Calculated properties

- a-SiO<sub>2</sub> with 4.1 surface OH sites per nm², etch step (*O)3SiF + HCl(g) + NH3(g) → (*O)2SiClF + *OH + NH3(g) (HCl breaking the Si-O back bond, with NH3 as the proton's relay), cleavage of the 1.63 Å bond of the Si initially coordinated by F at 1.58 Å and O at 1.60, 1.61 and 1.63 Å, cell area 1.45 nm²: transition-state theory on HSE06-D3(BJ)//r2SCAN+rVV10 with a ωB97M-V cluster correction (remark: r2SCAN+rVV10 missed its lab check on barriers; a higher saddle may lie on the way; a proton is already shared or passed in the adsorbed state; one patch of a glass that a learned potential made; one site of one small amorphous model; the reference surface relaxed to a lower form; the saddle covers only a later part of the step; the surface is metastable, as it has a lower form) log10 k (k in s⁻¹, reaction from the adsorbed state, 25 °C) -11.3, log10 k (k in s⁻¹, reaction from the adsorbed state, 250 °C) -1.1, log10 k (k in s⁻¹, reaction from the adsorbed state, 600 °C) 4.5